First-principles data

DFT (PBEsol) gives Hf2Zr2S3O3 (Cm) (remark: doubtful: the cell and its end members may not have kept one structure) an alloy formation enthalpy from the C2/m parent compounds HfZrS₃ and HfZrO₃ of 58.57 meV atom⁻¹.